Crystal	Space group	Case	Theory	Result	lab value
In₃TlRbBr₅	#1	-	r2SCAN+rVV10	ρ_calc 5.43 g/cm3; energy of cohesion 2.86 eV/atom	-
β-PtI₂	-	-	r2SCAN+D4	ρ_calc 7.48 g/cm3	density = 7.65 g/cm³
Bi₂SrLi₄Te	#123	-	r2SCAN+rVV10	ρ_calc 5.39 g/cm3; energy relative to competing phases 46 meV/atom; energy of cohesion 2.88 eV/atom; DOS(E_F) 0.05 per eV per atom	-
CdLa	#51	-	GGA-PBEsol	ρ_calc 7.57 g/cm3; DOS(E_F) 0.90 per eV per atom	-
PtMgLi	#187	-	r²SCAN	ρ_calc 8.54 g/cm3; energy of cohesion 3.59 eV/atom; DOS(E_F) 0.306 per eV per atom	-
ZrO₂	#11	-	r2SCAN+rVV10	ρ_calc 5.83 g/cm3; energy of cohesion 7.67 eV/atom	ZrO2 (monoclinic, P21/c): density = 5.65 g/cm³, cohesive energy = 7.562 eV per atom (0 K)
Mg₃Li₃P₂N	#119	-	r²SCAN	ρ_calc 2.18 g/cm3; energy relative to competing phases 119 meV/atom; energy of cohesion 3.15 eV/atom	-
MoSiO₄	#88	nonmagnetic calculation	r²SCAN	ρ_calc 5.71 g/cm3; energy of cohesion 5.82 eV/atom	-
GaAgGeSe₄	#82	-	r2SCAN+rVV10	ρ_calc 5.29 g/cm3; energy relative to competing phases -6 meV/atom; energy of cohesion 3.44 eV/atom	GaAgGeSe4 (tetragonal, I-42d): density = 5.389 g/cm³ (calculated from X-ray cell)
BN	F-43m	-	r2SCAN+D4	ρ_calc 3.52 g/cm3; energy relative to competing phases 29 meV/atom	density = 3.48 g/cm³ (cubic, theoretical full density)
Ti₃P₂H₂	#166	-	r²SCAN	ρ_calc 4.11 g/cm3; energy relative to competing phases 53 meV/atom; energy of cohesion 4.57 eV/atom; DOS(E_F) 0.63 per eV per atom	-
P4S	Amm2	-	r²SCAN	ρ_calc 2.08 g/cm3; energy relative to competing phases -7 meV/atom; energy of cohesion 3.39 eV/atom	-
AlNaI₄	#82	-	r2SCAN+rVV10	ρ_calc 3.55 g/cm3; energy relative to competing phases 41 meV/atom; energy of cohesion 2.76 eV/atom	-
CuAgTl₂S₂	#14	-	r²SCAN	ρ_calc 6.85 g/cm3; energy relative to competing phases 45 meV/atom; energy of cohesion 3.09 eV/atom	-
LuScS2	P-3m1	-	r²SCAN	ρ_calc 6.23 g/cm3; energy relative to competing phases 79 meV/atom; energy of cohesion 5.58 eV/atom; DOS(E_F) 0.52 per eV per atom	-
Ti₂O₇S	#22	-	r2SCAN+rVV10	ρ_calc 3.08 g/cm3; energy relative to competing phases 57 meV/atom; energy of cohesion 5.83 eV/atom	-